LAK on r2SCAN geometries gives a Ga atom (neighbours O at 1.83, 1.84, 1.84 and 1.90 Å; nearest metal Zn at 3.00 Å; 4.76 Å from the defect) at an O vacancy (charge +1; the missing O was bonded to 2 Ga and 1 Zn; nearest metals Ga at 1.8 Å, Zn at 2.4 Å, Ga at 3.0 Å, Ga at 3.1 Å and Ga at 3.2 Å) in a-GaZnO (Ga:Zn = 2:1) (remark: a learned potential made the glass; this form is never the stable one in HSE06) a net s spin on the atom (in its PAW sphere) of 0.003 electrons, a net p spin on the atom (in its PAW sphere) of 0.003 electrons and a net d spin on the atom (in its PAW sphere) of 0.001 electrons. RPBE//r2SCAN+rVV10 gives the reaction F(g) → F(surface) on clean NiAl(110) surface after uptake of 17.3 F atoms/nm² (periodic surface cell, 0.92 nm² in area) (remark: r2SCAN+rVV10 missed its lab check; a rebuilt layer, which a real surface needn't reach) a mean reaction energy (from zero up to this coverage) of -4.84 eV. r²SCAN predicts that Co on Hf's site in HfZrO4 (Pc) (an ordered alloy, in its lowest form at each charge) (remark: the supercell may bias an open shell's anisotropy; not checked against measurements) has a slope of the formation energy with tensile biaxial strain in the (001) plane (charge -2, Fermi level at the valence band top) of -15 meV/% and a slope of the formation energy with tensile strain under uniaxial stress along [100] (charge -2, Fermi level at the valence band top) of 35 meV/%. ωB97M-V/SMD//B3LYP-D4 predicts that the aqueous cleavage of the In-O bond of In(OH)2(H2O)-OIn(OH)2(H2O) (a cluster model of In2O3) by H2PO4⁻ (3 further explicit waters, etchant at 1 mol/L, a path on which the metal first binds the new group) (remark: this method missed its lab check; includes the metal's uptake of water; the metal may hold too few waters; forms with a further bridge, which can be much lower, were left out) has a Gibbs energy of the reactant complex relative to the separated reactants (25 °C) of -37.0 kJ/mol, a Gibbs energy of the first transition state relative to the separated reactants (In-O forms, 25 °C) of -29.4 kJ/mol, a Gibbs energy of the first intermediate relative to the separated reactants (with the bond whole and a new group other than water on the metal, 25 °C) of -89.6 kJ/mol, a Gibbs energy of the second transition state relative to the separated reactants (In-O forms and H transfer, 25 °C) of -85.6 kJ/mol, a Gibbs energy of the second intermediate relative to the separated reactants (with the bond whole and a new group other than water on the metal, 25 °C) of -88.1 kJ/mol and a Gibbs energy of the third transition state relative to the separated reactants (In-O breaks, 25 °C) of -42.8 kJ/mol. DD-RSH-CAM (Thomas-Fermi range) predicts that amorphous indium germanium oxide with In:Ge = 5:1 (remark: a learned potential made the glass; not checked against measurements; this method's gaps are too wide, to judge by measurements on In-Ga-Zn oxides; larger cells give narrower gaps) has a calculated gap with tail states of 3.71 eV. RPBE on PBEsol geometries gives Ti-site V at an ⟨a⟩ edge dislocation of the prismatic slip system in Ti (P6<sub>3</sub>/mmc, #194) (dislocation with 1/3⟨11-20⟩ Burgers vector on the (1-100) slip plane, line sense along [0001], supercell length 9.2 Å per defect along the line) (remark: the same calculation in r2SCAN missed its lab check in other metals) a binding energy to the dislocation (positive if they attract) of 0.38 eV. r2SCAN+rVV10 gives TaCl5 adsorbed on bare α-Al2O3(0001) (coverage 0.73 per nm², intact) a deformation energy of the surface of 2.88 eV, a deformation energy of the adsorbate of 5.43 eV, an interaction energy of the deformed adsorbate and surface of -11.29 eV, a nonlocal dispersion term of the adsorption energy of -0.69 eV, a zero-point energy change on adsorption of 0.05 eV and a highest harmonic wavenumber of the adsorbate of 442 cm-1. RPBE//r2SCAN+rVV10 predicts that the reaction SiH2* → Si* + H2(g) (elimination from an adsorbed fragment; the group's H leaves with one of its own H atoms) bridging the two atoms of one dimer (Ge and Ge) on otherwise H-terminated Ge(001)-(2×1) (slab model with a 2.56 nm² lateral cell) (remark: not checked against measurements; a higher saddle may lie on the way; the saddle covers only part of the step) has an activation barrier of 1.67 eV and a reverse barrier (from the adsorbed products) of 0.55 eV. r2SCAN-D4/SMD//B3LYP-D4 predicts that Ga-P bond breaking by HF(aq) in GaP modeled as a GaCl<sub>2</sub>(H<sub>2</sub>O)-PH<sub>2</sub> cluster (3 additional explicit waters, etchant concentration 1 mol L⁻¹, via initial coordination of the entering ligand to the metal, not the lowest route located) (remark: this method missed its lab check; the metal has fewer neighbors than in many solids, so may react far more easily than its film; the metal may hold too few waters; ωB97M-V's barriers on metals are below measured ones) has a Gibbs energy barrier at 25 °C (largest rise from the reactants or any minimum reached first) of 30.4 kJ/mol. PBEsol on r2SCAN geometries gives Sn interstitial in a-AlN (net charge +4, Fermi energy at midgap, cell average over ground-state sites) (remark: not checked against measurements; a learned potential made the glass) a solution energy (against bulk Sn) of 4.45 eV and a solution energy (against a free Sn atom) of 0.89 eV. HSE06 on r2SCAN geometries predicts that silicon-doped germanium (Fd-3m) with a substitutional dopant concentration of 6.8×10²⁰ cm⁻³ (1.56 at.%) (non-SOC calculation, ordered array of neutral impurities, host at its undoped r2SCAN lattice constants, conduction band edge defined at L) (remark: not checked against measurements) has a dopant scattering potential for electrons (rms matrix element times cell volume, between states 0.96 Å⁻¹ apart and 0.02 eV from the band edge) of 16 eV Å³. r²SCAN gives interstitial hydrogen in amorphous indium gallium zinc oxide (In:Ga:Zn = 1:3:6) (charge state -1, H forms a hydroxyl on an O with three Zn neighbours (1.96, 2.02, 2.30 Å), nearest other O 1.82 Å from H) (remark: a learned potential made the glass; this method's wavenumbers just missed their lab check) a harmonic O-H stretch wavenumber of 3505 cm-1, a O-H bond length of 0.974 Å and a Bader charge of H of 0.60 e. harmonic transition-state theory on RPBE//rev-vdW-DF2 gives the reaction cyclo[CCHCHCHCH]* → CHCHCHCHC* on N/Ti-terminated TiN(100) a log10 of the forward rate constant in s⁻¹ (200 °C) of -8.2, a log10 of the forward rate constant in s⁻¹ (300 °C) of -4.5, a log10 of the forward rate constant in s⁻¹ (400 °C) of -2.0 and a log10 of the backward rate constant in s⁻¹ (300 °C) of 8.2. r2SCAN on r2SCAN+rVV10 geometries predicts that an O atom (in C13H17HfO4; bonded to 2 O) of the adsorbed product of the step O-Hf(MeCp)2(OMe)* + O3 → O-Hf(MeCp)(OMe)(MeCpO3)* (earlier: Hf(MeCp)2Me(OMe) binds at O-H and loses Me as CH4) on α-cristobalite SiO<sub>2</sub>(101) surface with 4.9 single silanol groups per nm² (at a coverage of 0.61/nm²) (remark: the product may have lower forms) has a Bader charge of O (ground state) of -0.07 e. PBEsol gives a single Co adatom on the Ru_0.75Ta_0.25 top layer of Ru(0001) (remark: not checked against measurements; the added element's arrangement is assumed) a hopping diffusion barrier in the easiest direction of 0.591 eV. B2GP-PLYP-D3(BJ)//ωB97X-D3(BJ) predicts that gaseous Ga(OH)3 (name: trihydroxogallium) (remark: not checked against measurements) has a vertical ionization energy of 11.71 eV, an adiabatic ionization energy of 10.98 eV, an adiabatic electron affinity of 0.52 eV and an anion vertical detachment energy of 1.93 eV. PBEsol ΔSCF on r2SCAN+rVV10 geometries gives a Cl atom (in ClIn; bonded to In) of reacted InCl3 (split into ClIn (on Cu) and 2 × Cl (on Cu)) on clean (111) surface of copper (at a coverage of 1.14/nm²) (remark: not checked against measurements; other products may be lower; a charge-transfer final state, so the main line may lie higher) a core-level Cl 2p3/2 binding-energy shift (relative to Cl bonded to In in gaseous InCl3, after adding the adsorbate-free surface's work function) of -2.91 eV. PBEsol on r2SCAN geometries gives the model's 2 O atoms bonded to three W and one Hf in the monoclinic HfO2(010) in a stack of monoclinic HfO2(010) between W(110) electrodes (remark: atoms' shifts narrowly missed their lab check; one small model of the interface; the shift's zero is unsure by a few tenths of an eV) a mean initial-state O 1s binding-energy shift (relative to the mean line 3 to 5.5 Å from the metal in the monoclinic HfO2(010)) of 1.01 eV, a lowest initial-state O 1s binding-energy shift (relative to the mean line 3 to 5.5 Å from the metal in the monoclinic HfO2(010)) of 0.95 eV and a highest initial-state O 1s binding-energy shift (relative to the mean line 3 to 5.5 Å from the metal in the monoclinic HfO2(010)) of 1.07 eV. r²SCAN gives a freestanding 1.01-nm-diameter nanowire oriented along the [100] direction of Mo (Im-3m, #229) (16-atom repeat unit) a mean change in bond length on relaxing from the ideal cut of -2.4 % and a largest distance between nuclei across the wire of 8.9 Å. r2SCAN+rVV10//rev-vdW-DF2 predicts that the reaction Al(CH3)F2* → AlF2* + CH3* on W(110) (remark: the same calculation in rev-vdW-DF2 missed its lab check; no saddle, as the path falls straight to the products; the top lies below the separated reactants or products) has an energy of the proposed path's top above the adsorbed reactant of -0.08 eV and an energy of the proposed path's top relative to the gas-phase reactant of -2.32 eV. ωB97M-V/SMD//B3LYP-D4 with 12 explicit outer waters and a learned potential's vibrations gives the aqueous conversion of [BaCl(H2O)7]⁺ (square antiprismatic, singlet) to [BaCl(H2O)8]⁺ (capped square antiprismatic, singlet) (equation balanced using liquid H2O) (remark: not checked against measurements; unsure by about 10 kJ/mol; a structure keeps a stray imaginary mode) a standard Gibbs energy change at 25 °C of 3.0 kJ/mol. r2SCAN+rVV10 gives a C atom (bonded to H and 2 C; one of 4 alike) of intact adsorbed benzotriazole on O-covered Ir(111) (0.25 ML, fcc sites, 2×2) (at a coverage of 0.98/nm²) a bond length C-H of 1.08 Å, a shortest bond length C-C of 1.38 Å, a longest bond length C-C of 1.40 Å and a height above the adsorbate-free surface's top heavy atom of 4.0 Å. r2SCAN-D4//PBE0-D3(BJ) predicts that the gas-phase reaction Al(Me-amd)3 + H2O → Al(OH)(Me-amd)2 + HMe-amd (Me-amd: N,N'-dimethylacetamidinato) (remark: not checked against measurements; the saddle lies below the separated products; the reactants first form a complex; the barrier from the reactants' complex may be much higher) has an activation enthalpy at 298 K (one step, from separated reactants) of -38.8 kJ/mol. scalar-relativistic r2SCAN predicts that the B + Sn system (two neutral atoms in free space) (pair potential normalized to the Coulomb repulsion of the bare nuclei, lowest electronic state obtained) (remark: not checked against measurements) has a screening function (1.5 Å apart) of 0.00155, a screening function (1.6 Å apart) of 0.000595, a screening function (1.8 Å apart) of -0.000745 and a screening function (2 Å apart) of -0.00152. LAK on r2SCAN geometries predicts that an O atom (bonded to 1 In and 2 Ga; 2.62 Å from the defect) at an O vacancy holding one H (charge -1; as H on metal; the missing O was bonded to 2 In and 2 Ga; nearest metals In at 1.5 Å, Zn at 1.7 Å, In at 2.3 Å, Ga at 2.8 Å and Ga at 3.7 Å) in amorphous In-Ga-Zn oxide (In:Ga:Zn = 4:2:3) (remark: such values missed their lab check; a learned potential made the glass; metals trap two of the electrons, and in HSE06 such forms are almost never as stable as charge +1; the sign means little, as η is near 1) has a quadrupole coupling C_Q of ¹⁷O of -3.88 MHz. r²SCAN predicts that an O atom (bonded to 2 In and 2 Zn; 3.14 Å from the defect) at interstitial H (charge -1; as H on metal; nearest metals Zn at 1.6 Å, Zn at 1.9 Å, In at 2.7 Å, Zn at 2.9 Å and Zn at 2.9 Å) in a-InZnO (In:Zn = 1:3) (remark: not checked against measurements; a learned potential made the glass; usually not the lowest form at this charge; includes a lasting rearrangement of the glass; without the cell's charged background, about 0.2 eV higher per unit of positive charge; with the core hole its sign may differ) has an initial-state O 1s binding-energy shift (relative to its element's mean in the defect-free film) of -0.51 eV and an initial-state O 1s binding-energy shift (relative to the same atom without the defect) of 0.10 eV. LDA gives rutile TiO2 ((001) film clamped to the lattice of IrO2, space group P42/mnm, the ideal rutile cell's axes a ≤ b) (remark: the same calculation in PBEsol on the r2SCAN+rVV10 structure missed its lab check) an optical permittivity along a of 7.68, an optical permittivity along b of 7.68 and an optical permittivity along c of 8.70. r²SCAN predicts that migration of the copper interstitial in B1 MgO (path: the lowest for long-range travel, charge +1) (remark: not checked against measurements) has a migration barrier at a hydrostatic volume change of -1.5% of 0.214 eV, a migration barrier at a hydrostatic volume change of +1.5% of 0.177 eV, a migration barrier at -2% biaxial strain in the (001) plane in the most favourable orientation of 0.158 eV and a migration barrier at -1% strain under uniaxial stress along [110] in the most favourable orientation of 0.164 eV. RPA@PBEsol//r2SCAN+rVV10 gives adsorption system of HCl on hydroxylated HfO<sub>2</sub>(-111) (monoclinic phase), 2.3 terminal and 2.3 bridging OH nm^-2 (0.76 intact molecules per nm²) (remark: not checked against measurements; at best metastable, as a reacted form is lower in r2SCAN+rVV10) an adsorption energy (negative if bound) of -0.45 eV. HSE06 predicts that sulfur at the phosphorus position in 3C-GaP (defect charge of +1) has an on-site force constant of S (in any direction) of 8.3 eV/Å². r2SCAN ΔSCF on r2SCAN+rVV10 geometries gives an Al atom (in C5H13AlO; bonded to O and 2 C, and to Si of the surface) of reacted AlMe2(OiPr) (inserted into a surface Si-Si bond) on Si(100)-(2×1):H with H–Si–Si–H dimers (at a coverage of 0.85/nm²) (remark: its lab check passed, but had no case like this; its calibration, in a metal, may not carry over; other products may be lower) a core-level Al 2p3/2 binding energy (from the vacuum level of the adsorbate-free surface, calibrated to one measured line) of 77.41 eV. HSE06 gives the complex formed by a vacancy and a vacancy in C (Fd-3m, #227) (charge +1, spin 1/2, about Cs symmetry, nucleus: C with 4 C at 1.54 to 1.56 Å, 2.43 Å from the atom with the most spin, mean of 2 alike, the higher in isotropic coupling's size of 2 such) (remark: may be spin-contaminated) a principal ¹³C hyperfine value (smallest in size) of 19.0 MHz, a principal ¹³C hyperfine value (middle in size) of 19.3 MHz, a principal ¹³C hyperfine value (largest in size) of 28.6 MHz and a core-polarization part of the isotropic ¹³C hyperfine coupling of -2.90 MHz.